{"formula": "SiGeS2Se2", "case": "atomically thin sheet", "xc": "WC", "density of states within about 0.4 eV of the Fermi level [states/eV per atom]": 0.171}
{"formula": "TiPdSi2", "sg": "Pmn21", "case": "neutral V_Ti, supercell of 32 atoms", "xc": "PBEsol", "density of states within about 0.4 eV of the Fermi level [states/eV per atom]": 0.444}
{"formula": "HfTi5N6", "sg": "P2/m", "case": "neutral V_N (site 3 of 4), supercell of 24 atoms", "xc": "r2SCAN", "density of states within about 0.4 eV of the Fermi level [states/eV per atom]": 0.405}
{"formula": "W2C", "sg": "Pbcn", "xc": "LDA", "density of states within about 0.4 eV of the Fermi level [states/eV per atom]": 0.473}